(101)-oriented alpha-cristobalite SiO2 with 4.9 Q3 Si-OH surface sites per nm², band of the O-H stretch of weakly hydrogen-bonded OH bonded to Si (4 modes per cell) at the reacting site after the step O-H* + MoOCl4 → O-MoOCl3* + HCl, 1.6 nm² cell; r2SCAN+rVV10 (remark: such values missed their lab check in r2SCAN+rVV10; the product may have lower forms); min. harmonic freq. in the band: 3729 cm^-1; harmonic wavenumber of the highest mode in the band: 3792 cm^-1; harmonic infrared absorption frequency for surface-normal polarisation: 3777 cm^-1; harmonic wavenumber for an electric field parallel to the surface: 3746 cm^-1